Simulation summary

With r2SCAN+rVV10, we obtain for Cd substituting for Sb in SnSbAs<sub>2</sub> (space group No. 160) (site fraction 1/7) a substitution energy E<sub>sub</sub> of -0.11 eV. With LDA, we obtain for Au substituting for Ru in CoIrRu (space group No. 107) (site fraction 1/9) (remark: doubtful: it includes the strain energy of another functional's geometry) a substitution energy E<sub>sub</sub> of 0.95 eV. With r2SCAN, we obtain for CoReSi (space group No. 189) a formation energy from the elements of -0.27 eV per atom. With HSE06, we obtain for the (010) surface of ZnCd<sub>4</sub>SeTe<sub>4</sub> (space group No. 8) (thickness t = 8.9 Å) a ⟨d<sub>NN</sub>⟩ of 2.661 Å, a height difference between the highest and lowest nuclei in the film of 7.433 Å and a minimum interatomic distance of 2.407 Å.